DFT results

Within r²SCAN shifted to the HSE06 gap, Yb2Zn(SO4)2(TeO3)2 in P-1, No. 2 is found to have an onset of direct absorption at 1 per μm of 4.53 eV, a theoretical onset above band gap of 0.06 eV, an onset of direct absorption at 10 per μm of 5.12 eV, a direct absorption at 589 nm of 0.00 per μm and an efficiency of an ideal solar cell 0.5 μm thick by direct absorption of 0.0 %.
Within r2SCAN, CuGaMo2O8 in C2/c is found to have a bulk modulus of 166 GPa.
Within r²SCAN+rVV10, AgPS3 in P42/mnm, No. 136 is found to have a theoretical least direct gap of 1.90 eV.
TbDyCu2O2Se2 in P4mm was studied in r2SCAN, where its nearest neighbours (Dy–O) equals 2.23 Å, its nearest neighbours (Tb–O) equals 2.25 Å and its nearest neighbours (Cu–Se) equals 2.50 Å.